First-principles data

Calculations on the band of the Si-O stretch of OH bonded to Si (the higher in wavenumber of 2 such; one mode per cell) at the reacting site after the step O-Hf(C5H5)2Cl* + H2O → O-Hf(C5H5)2(OH)* + HCl (earlier: HfCp2Cl2 binds at O-H and loses Cl as HCl) on SiO2(101) (α-cristobalite, 4.9 single silanols/nm²) (1.6 nm² cell) with r2SCAN+rVV10 (remark: such values missed their lab check in r2SCAN+rVV10; the product may have lower forms) yield a harmonic frequency of 990 cm^-1 and a harmonic freq. (deuterated, H → D) of 990 cm^-1.